Calculated properties

Task: estimate the r2SCAN meta-GGA result for the Ni-Pt compound Ni8Pt in I4/mmm.
Answer: net magnetization 0.7 μ_B/atom

Task: estimate the r2SCAN+rVV10 result for Au2VSb (gold vanadium antimonide) in P-1.
Answer: crystal density 12.24 g cm⁻³, formation energy ΔE_cp relative to the most competing phases 67 meV atom⁻¹, atomisation energy per atom 3.92 eV/atom and DOS at E_F 0.44 per eV per atom

Q: What does r2SCAN+rVV10 give for ScCrTaO7 (scandium chromium tantalum oxide) in P21/c?
A: The average volume per atom is 14 A^3/atom.

Task: estimate the HSE06 fit to orders, Monte Carlo result for AlRuO4 in I41md (transition: Néel).
Answer: Néel temperature from HSE06 energy mapping 123 K

Task: estimate the r2SCAN meta-GGA result for V3Ni2Si (vanadium nickel silicide) in Fd-3m.
Answer: bulk modulus K 199 GPa

Task: estimate the r2SCAN meta-GGA result for bismuth oxide in R3.
Answer: ΔE_f -1.1 eV/atom
Measurements on Bi2O3 (monoclinic, P21/c) find a formation enthalpy of -574 kJ/mol (298 K).

Task: estimate the r2SCAN+DMFT at 600 K with a fixed double counting result for La4NiTi2N7 (lanthanum nickel titanium nitride) in Immm (double counting: fixed, bands: r2scan, kelvin: 600).
Answer: spectral weight on magnetic ions normalised to the total at the poorer edge of the DMFT energy gap, assigned 0 if there is no gap or a broad band sets it 0.00 %

Q: What does r2SCAN meta-GGA give for Ba2NaB17C in P4mm?
A: The net magnetization is 0.0 μ_B/atom.

Task: estimate the r2SCAN+rVV10 result for a (01-12)-oriented surface of GaAg2IO6 in R-3.
Answer: ionization potential (IP) 5.4 eV

Task: estimate the diffusion Monte Carlo on cohesion (with LDA's fixed nodes, against r2SCAN+rVV10) result for Sb2F7 in P21/m.
Answer: DMC correction to E_coh -0.12 eV/atom

Q: What does r2SCAN meta-GGA give for Ca4PdO6 (calcium palladium oxide) in R-3c?
A: The crystal density is 4.33 g cm⁻³, the formation energy ΔE_cp relative to the most competing phases is -2 meV atom⁻¹ and the atomisation energy per atom is 5.22 eV/atom.

Task: estimate the r2SCAN+rVV10 result for ZrMnP2S in I4/mmm.
Answer: crystal density 4.65 g cm⁻³, formation energy ΔE_cp relative to the most competing phases 154 meV atom⁻¹, atomisation energy per atom 4.91 eV/atom and DOS at E_F 0.22 per eV per atom

Q: What does r2SCAN+rVV10 give for CuFeAsI in C2/m?
A: The ΔE_f is 0.0 eV/atom.

Q: What does r2SCAN meta-GGA give for B20 iron germanide in P213?
A: The net magnetization is 0.0 μ_B/atom.
In experiments on FeGe (P213), the saturation moment per atom is 0.5 μB (B20, bulk, field-saturated helimagnet).

Q: What does r2SCAN+U give for ZnNi3O4 (zinc nickel oxide) in Cmmm?
A: The crystal density is 6.82 g cm⁻³ and the formation energy ΔE_cp relative to the most competing phases is 33 meV atom⁻¹.

Q: What does r2SCAN+rVV10 give for La2PdS5 in I4/mmm?
A: The average volume per atom is 21 A^3/atom.

Task: estimate the r2SCAN+rVV10 result for BiScTe3 (bismuth scandium telluride) in Fddd.
Answer: net magnetization 0.0 μ_B/atom

Task: estimate the AFQMC on cohesion (against r2SCAN) result for magnesium molybdate in F-43m.
Answer: AFQMC correction to the cohesive energy -0.07 eV/atom

Task: estimate the r2SCAN+rVV10 result for La2FeRhTe6 (lanthanum iron rhodium telluride) in P-1.
Answer: DOS at E_F 0.228 per eV per atom

Task: estimate the r2SCAN+U result for CrVO4-type iron vanadate.
Answer: net magnetization 0.0 μ_B/atom

Task: estimate the r2SCAN+rVV10 result for Zn2Ga2Se5 in Pm (no spin).
Answer: crystal density 5.33 g cm⁻³ and atomisation energy per atom 3.26 eV/atom

Q: What does r2SCAN+rVV10 give for LaYNi2Te5 (lanthanum yttrium nickel telluride) in P1?
A: The highest magnetic moment on any atom is 0.92 μB, the saturation magnetization is 0.01 T and the abs(P(E_F)) is 30 %.

Q: What does r2SCAN+rVV10 give for GaMnMg2LaP4 in P21/m?
A: The crystal density is 4.07 g cm⁻³, the formation energy ΔE_cp relative to the most competing phases is 94 meV atom⁻¹ and the atomisation energy per atom is 4.01 eV/atom.

Task: estimate the r2SCAN meta-GGA result for Mn2IrAl in Pmmn.
Answer: highest magnetic moment on any atom 3.63 μB, saturation magnetization 0.00 T, abs(P(E_F)) 0.00 % and magnetic energy difference ΔE = E_other − E_FM (lowest-energy other order) -186 meV per magnetic atom

Q: What does r2SCAN+rVV10 give for NbRuS4 in P-1?
A: The crystal density is 4.67 g cm⁻³, the formation energy ΔE_cp relative to the most competing phases is 88 meV atom⁻¹ and the atomisation energy per atom is 5.19 eV/atom.

Task: estimate the r2SCAN meta-GGA result for Al3C2 in P-3.
Answer: average volume per atom 12 A^3/atom

Task: estimate the r2SCAN+rVV10 result for CsNdCdTe3 (cesium neodymium cadmium telluride) in Cmcm.
Answer: ΔE_f -1.3 eV/atom

Q: What does PBEsol+DMFT at 600 K with a fixed double counting give for the V-Pd-Cu compound VPd4Cu3 in Im-3m (double counting: fixed, bands: pbesol, kelvin: 600)?
A: The spectral weight on magnetic ions normalised to the total at the poorer edge of the DMFT energy gap, assigned 0 if there is no gap or a broad band sets it is 0.00 %.

Task: estimate the r2SCAN+rVV10 result for a (001)-oriented surface of In2AgAsS2 in I-4m2.
Answer: surface energy 0.4 J m-2

Task: estimate the r2SCAN meta-GGA result for Pa2GaC2 in I4/mmm.
Answer: crystal density 11.26 g cm⁻³, atomisation energy per atom 6.61 eV/atom and DOS at E_F 0.622 per eV per atom

Task: estimate the r2SCAN+U+rVV10 result for CoRh2F12 (cobalt rhodium fluoride) in R-3.
Answer: ΔE_f -1.7 eV/atom

Q: What does r2SCAN+U give for Co2InAlO6 (cobalt indium aluminum oxide) in P212121?
A: The net magnetization is 0.0 μ_B/atom.